* bare Si(001) slab with the (2×1) reconstruction, band of the As-H stretch of AsH2 bonded to Ge (the higher in wavenumber of 2 such; one mode per cell) at the reacting site after the step AsH3(g) → AsH2* + H* (at neighbouring atoms of two dimers in one row (bare Ge and bare Ge)), 2.4 nm² cell: rev-vdW-DF2 (remark: the product may have lower forms) ω_harm 2062 1/cm
* 4H-SiC, O–C defect pair (Oᵢ–C_Si), 4H polytype, charge 0, on the Si site with 4 C at 1.88 to 1.89 Å and the C site with 4 Si at 1.88 to 1.90 Å, atom: Si with 1 O at 1.61 Å and 3 C at 1.84 to 1.85 Å, 1.6 Å from the defect: PBEsol ΔSCF on r2SCAN geometries (remark: such values missed their lab check; the frozen core may make Si's shifts 10 to 20% too large) Si 2p binding energy shift with respect to the corresponding site in the pristine bulk 0.22 eV, Si 2p core-level shift with respect to the site-averaged pristine bulk value 0.24 eV
* the gas-phase reaction MoOCl4 + SiF(OSiH3)3 → MoOCl3F + SiCl(OSiH3)3, second reactant: a molecular model of a fluoride; surface modeled: silica: r2SCAN-D4//ωB97X-D3(BJ) (remark: not checked against measurements) ΔH of reaction at 298 K 34.2 kJ mol⁻¹
* aqueous Ge-Te scission with H₃PO₄ as the etching species (GeH₂(OH)-TeGeH₃ cluster for GeTe), 3 further explicit waters, etchant at 1 mol/L, direct path with no adduct: LC-ωPBE-D3(BJ)/SMD//B3LYP-D4 (remark: this method missed its lab check; the vibrations don't confirm a saddle) ΔG‡(25 °C, largest rise from reactants or any earlier minimum) 73.9 kJ mol⁻¹, common logarithm of the transition-state theory (TST) rate per bond per second in 1 molar etchant at 25 °C -0.2
* an isolated pair of neutral N and Xe atoms, lowest electronic state found, relative to the separate atoms: scalar-relativistic CCSD(T) (remark: not checked against measurements) energy relative to the separated atoms at R = 0.5 Å 791.5 eV, energy relative to the separated atoms at R = 0.6 Å 454.2 eV, energy relative to the separated atoms at R = 0.7 Å 277.5 eV, energy relative to the separated atoms at R = 0.8 Å 178.1 eV, energy relative to the separated atoms at R = 0.9 Å 117.0 eV, energy relative to the separated atoms at R = 1 Å 74.88 eV
* bare RuAl(110), surface Al atom (bonded to 6 Ru and 4 Al, and to Ru of the adsorbate; level with the adsorbate-free surface's top heavy atom; one of 2 alike) beside reacted RuCp2 (split into C10H9Ru (on Al and Ru) and H (on Ru)), coverage 1.00 per nm²: r2SCAN ΔSCF on r2SCAN+rVV10 geometries (remark: its lab check passed, but had no case like this; other products may be lower) Al 2p3/2 core-level shift with respect to the substrate line 0.40 eV, initial-state part of BE(Al 2p3/2) − BE(substrate Al 2p3/2) 0.48 eV, final-state contribution to the Al 2p3/2 core-level shift relative to the substrate peak -0.08 eV
* N_O in amorphous In-Ga oxide (In:Ga = 1:5), at an O site originally bonded to Ga at 1.87 Å, Ga at 1.94 Å, In at 2.16 Å: HSE06 (relaxed in HSE06) (remark: a learned potential made the glass; not checked against measurements, and a related check on crystals missed; one site in one model) ΔE_rxn of O vacancy filling (½N₂ reference, charge 0 → -1, E_F = E_C, negative when favored) -1.07 eV, ΔE_rxn of O vacancy filling (½N₂ reference, charge +2 → -1, E_F = E_C, negative when favored) -2.04 eV
* amorphous SiO2 with 4.1 OH per nm², (2,4-dimethylpentadienyl)(ethylcyclopentadienyl)ruthenium adsorbed on a full inhibitor layer of trimethoxy(propyl)silane (bound by Si(nPr)(OMe)3 + H* → SiC5H13O2* + CH4O; 2.8 per nm²), less one molecule per cell,, 1.45 nm² cell: r2SCAN+rVV10 (remark: not checked against measurements; one patch of a glass that a learned potential made; the slab has a lower form) adsorption energy of the intact molecule, negative when bound -0.92 eV
* HexSH adsorbed on TiN(111), with a full layer of O in the places of the next N, and H on one O in three, coverage 0.62 per nm², intact: r2SCAN+rVV10 (remark: an idealized termination) distortion energy of the surface on adsorption 0.05 eV, distortion energy of the adsorbate, E_dist,ads 0.02 eV, interaction term of the adsorption energy, with adsorbate and surface in their deformed geometries -1.06 eV, E_c^nl contribution to E_ads -0.54 eV
* diffusion of the interstitial H along the Σ3 (111)[1-10] symmetric tilt grain boundary in CsCl-type IrAl: DFT-PBEsol (remark: not checked against measurements) migration barrier along [11̄0] 0.78 eV, migration barrier along [112̄] 0.78 eV, lowest activation energy for migration along the boundary minus that in the bulk 0.23 eV, migration barrier in the easiest direction minus the bulk's, plus the segregation energy -1.29 eV
* a-InGaZnO₄ (low density, 4.75 g/cc), O atom (bonded to 2 In and 1 Ga; 3.41 Å from the defect) at interstitial H (charge -1; as a hydroxyl; nearest metals In at 2.7 Å, In at 2.8 Å, In at 2.8 Å, Ga at 2.8 Å and Ga at 2.9 Å): DFT-r2SCAN (remark: not checked against measurements; a learned potential made the glass; it may ionize in a larger cell; metals trap two of the electrons, and in HSE06 such forms are almost never as stable as charge +1; includes a lasting rearrangement of the glass; without the cell's charged background, about 0.2 eV higher per unit of positive charge; with the core hole its sign may differ) O 1s binding energy shift without final-state effects, relative to the O average in the defect-free film -0.48 eV, initial-state O 1s core-level binding energy shift relative to the same atom in the defect-free structure 0.07 eV
* amorphous HfO₂ with 6.7 OH groups/nm², Cl atom (bonded to Mo; accepting an H bond from O) of intact adsorbed MoOCl4, coverage 0.84 per nm²: r2SCAN on r2SCAN+rVV10 geometries (remark: one small patch, and a learned potential made the glass; at best metastable, as a reacted form is lower; a bond of the surface opens) ground-state QTAIM charge of Cl -0.69 e, final-state Bader charge of Cl, including the core-hole charge 0.01 e, screening electrons gained by the adsorbate with the core hole (Bader count, which overstates charge transfer) 0.17
* gas-phase dissociative ionization e⁻ + GaCl(OMe) → Ga(OMe)⁺ + Cl + 2 e⁻: CCSD(T)//ωB97X-D3(BJ) (remark: not checked against measurements) thermochemical reaction threshold ΔE(0 K) 11.20 eV
* loss of one H atom from adsorbed CH₂NH₂ to the surface, forming CHNH₂* and H*, on Si-terminated CoSi₂(111): r2SCAN+rVV10//rev-vdW-DF2 (remark: not checked against measurements) ΔE of reaction with adsorbates at infinite separation 0.09 eV
* the gas-phase ligand exchange RuCl4 + AlH3 → RuHCl3 + AlH2Cl: PW6B95-D3(BJ)//ωB97X-D3(BJ) (remark: not checked against measurements; a ground state's spin is unsure) ΔH of reaction at 298 K -140.0 kJ mol⁻¹
* F atom loss from gas-phase SiH₂FBr⁻ to give SiH₂Br⁻: ωB97M-V//ωB97X-D3(BJ) (remark: not checked against measurements) E_diss at 0 K 4.53 eV
* clean (010)-oriented NiSi surface (Pnma convention, b shorter than a and c), surface Si atom (bonded to 4 Ni and Si, and to C and Co of the adsorbate; 0.1 Å above the adsorbate-free surface's top heavy atom) beside intact adsorbed CoCp(CO)2, coverage 0.89 per nm²: r2SCAN ΔSCF on r2SCAN+rVV10 geometries (remark: its lab check passed, but had no case like this; the thin slab distorts; the surface is metastable, as it has a lower form; partly dissociated, with a bond stretched by over 18%; a bond of the surface opens) BE(Si 2p3/2) relative to the Fermi edge with single-line experimental calibration 99.38 eV, Si 2p3/2 core-level shift with respect to the substrate line -0.18 eV, initial-state part of BE(Si 2p3/2) − BE(substrate Si 2p3/2) -0.18 eV, final-state contribution to the Si 2p3/2 core-level shift relative to the substrate peak 0.00 eV
* D022 Al₃Ta [I4/mmm, #139], D022 structure: DFT-HSE06 (remark: not checked against measurements) total Fermi surface area, summed over both spins 4.26 Å⁻², average Fermi velocity 5.69 ×10⁵ m/s, electronic density of states at the Fermi energy, N(E_F) 0.116 states/(eV atom)
* clean (0001) surface of rhenium, etch step HF(g) → F (on 3 Re) + H (on 3 Re) (HF breaking its H-F bond), 1.05 nm² cell: r2SCAN+rVV10 (remark: not checked against measurements) intrinsic barrier from the adsorbed state 0.25 eV, transition-state energy relative to the separated reactants -0.08 eV, reverse activation energy 1.51 eV, maximum energy climb along the reaction path, from any state to a later one 0.25 eV
* an extra Ga atom in hydrogenated amorphous silicon nitride (SiN:H) with 20% H, mean over cells' lowest sites: HSE06 on r2SCAN geometries (remark: not checked against measurements; the glass is a bond-switching model; the guest binds to a flaw of the glass in some cells) (+3/+1) CTL above the VBM 0.96 eV, (+1/0) CTL above the VBM 3.19 eV
* clean C54 TiSi₂(001) surface, surface Ti atom (bonded to 8 Si, and to F of the adsorbate; level with the adsorbate-free surface's top heavy atom) beside intact adsorbed CHF3, coverage 0.64 per nm²: PBEsol ΔSCF on r2SCAN+rVV10 geometries (remark: its lab check passed, but had no case like this; the thin slab distorts; the surface is metastable, as it has a lower form; its calibration, in a metal, may not carry over) BE(Ti 2p3/2) relative to the Fermi edge with single-line experimental calibration 453.88 eV
* side-chain bond scission in cyclo[C(C(CH₂)(CH₃))CHCHC(CH₂)CHCH]* to form cyclo[C(C(CH)(CH₃))CHCHC(CH₂)CHCH]* and H* on Ru(0001): rev-vdW-DF2 (remark: this method missed its lab check) forward activation barrier from the adsorbed reactant 0.50 eV
* Hf(NMe2)4 adsorbed on fluorinated rutile TiO2(110), with 5.2 terminal F and 5.2 bridging F per nm², coverage 0.87 per nm², reacted: its Hf on 2 F, rearranged, and in the adsorbate 1 Hf-N and 1 C-H bonds opened and 1 N-H and 1 C-N bonds formed: HSE06-D3//r2SCAN+rVV10 (remark: not checked against measurements; electrons probably enter the slab's conduction band, so it's sensitive to the cell and method; depends on the slab's thickness; the surface is metastable, as it has a lower form; other products may be lower) reactive adsorption energy relative to the gas-phase molecule (negative = exothermic) -4.28 eV
* bare Cu(111), inhibitor layer of thiophene (bound by thiophene → C4H3S* + ½ H2), 1.48 nm² cell: r2SCAN+rVV10 (remark: this method missed its lab check on layers' densities and losses; the full layer is unfavourable at 200 °C and 100 Pa) saturation uptake per unit area, until sites run out or further molecules gain over 0.5 eV less than the first 4.7 molecules per nm²
* clean tungsten (110) surface, reaction AlEt3 → AlEt2* + Et* (AlEt3 = triethylaluminium) at a full inhibitor layer of aniline (bound by aniline → C6H6N* + ½ H2; 2.0 per nm²), less one molecule per cell,, 1.48 nm² cell, gas at 10 Pa: transition-state theory on optB88-vdW//r2SCAN+rVV10 (remark: not checked against measurements; an unconfirmed saddle; with estimated vibrations) log10 of the site-normalised net rate (s⁻¹) at 150 °C, parallel reactions not considered 4.4, log10 of the site-normalised net rate (s⁻¹) at 250 °C, parallel reactions not considered 4.3, log10 of the site-normalised net rate (s⁻¹) at 350 °C, parallel reactions not considered 4.1
* gas-phase reaction Si(nPr)Cl3 + NH3 → Si(nPr)Cl2(NH2) + HCl: CCSD(T)//PBE0-D3(BJ) (remark: not checked against measurements; the barrier from the reactants' complex may be much higher) one-step activation enthalpy at 298 K relative to the separated reactants 58.3 kJ mol⁻¹
* bare Pt(111), reaction H2 → H* + H*, 1.07 nm² cell: RPBE//r2SCAN+rVV10 (remark: not checked against measurements; its electronic state is in doubt) reaction energy to the adsorbed products, relative to the separated reactants -0.53 eV
* bare GaAs(110), S atom (bonded to H and C, and to Ga of the surface) of intact adsorbed EtSH, coverage 0.74 per nm²: PBEsol ΔSCF on r2SCAN+rVV10 geometries (remark: its lab check passed, but had no case like this) S 2p3/2 binding energy (referenced to the vacuum level of the adsorbate-free surface, calibrated to one measured line) 168.50 eV
* gas-phase DEA reaction GaH(NH₂)₂ + e⁻ → Ga(NH₂)₂⁻ + H: PBE0-D3(BJ)//ωB97X-D3(BJ) (remark: not checked against measurements) thermochemical reaction threshold ΔE(0 K) 2.06 eV
* m-ZrO₂ (P21/c) with Ce on 12.5% of cation sites, dopants filling adjacent cation planes in turn normal to the polar-phase b axis, stress-free, Zr28Ce4O64 cell: DFT-PBEsol (remark: not checked against measurements) energy relative to the polar orthorhombic Pca2_1 phase -24.6 meV per formula unit
* CaF2 [Fm-3m], As on Ca's site: r2SCAN with HSE06 band edges no-phonon line energy for hole trapping by the defect in charge state 0 5.81 eV, Franck-Condon shift d_FC for capture of a hole by a center of charge 0 2.37 eV, avg. phonon energy (h⁺ capture at q = 0) 35 meV, HR factor S, lower limit (h⁺ capture, charge state 0) 67.3, ΔE_b (classical, nonradiative hole capture, q = 0) 1.24 eV, 300 K emission peak width (FWHM) for capture of a VBM hole by the 0 charge state 0.88 eV
* aqueous half-reaction [Cu(C2F3O2)(H2O)5]⁺ + e⁻ ⇌ [Cu(C2F3O2)(H2O)3] + 2 H2O, ligand, in any protonation state: trifluoroacetate: ωB97M-V/C-PCM//B3LYP-D4 with no outer waters and a literature proton hydration energy (remark: the same calculation in ωB97M-V/SMD missed its lab check) standard half-cell reduction potential versus SHE 0.61 V